Computed values

Ge-substituted tetragonal ZrO2 (P42/nmc) with a dopant cation fraction of 12.5% and dopant clustering on neighboring sites, relaxed lattice, Zr28Ge4O64 simulation cell; r²SCAN+rVV10; mean Bader charge of Ge 2.51 e; mean Bader charge of Zr 2.70 e; mean Bader charge of O -1.34 e
aqueous Si(OSiH3)2(OH)-OSiH3, before any attack on the bond shown by the dash; ωB97M-V/SMD//B3LYP-D4; Si-O Wiberg bond order (bond to the leaving group) 0.72; intrinsic atomic orbital charge on the central Si 1.96 e; intrinsic atomic orbital charge on the leaving O -1.02 e; HOMO energy -11.045 eV; LUMO energy (may be a diffuse state) 0.694 eV